Computed values

According to r2SCAN, stage-1 C₆Li has a resistivity–mean free path product of 12.7 10⁻¹⁶ Ω m², a (ρλ)_min (best transport axis) of 9.5 10⁻¹⁶ Ω m², a product of bulk resistivity and mean free path along the least favourable axis of 40.4 10⁻¹⁶ Ω m² and a current spin polarisation (positive for majority spin) of 0.00 %.
According to r²SCAN+rVV10, Ni₆Sb₅Sm₃ (P6̄, No. 174) has a resistivity–mean free path product of 30.5 10⁻¹⁶ Ω m², a (ρλ)_min (best transport axis) of 13.0 10⁻¹⁶ Ω m², a product of bulk resistivity and mean free path along the least favourable axis of 94.1 10⁻¹⁶ Ω m², a current spin polarisation (positive for majority spin) of 0.00 % and a maximum-to-median ratio of the three principal plasma frequencies of 3.3.